Computed values

Task: estimate the r2SCAN meta-GGA result for Mn_Rh at the Σ5 (310)[001] STGB of CsCl-type RhAl (substitutional at the most open Rh site, one solute per 0.84 nm²) (remark: not checked against measurements).
Answer: energy of the segregated solute minus that of the solute on a substitutional site in bulk RhAl -0.55 eV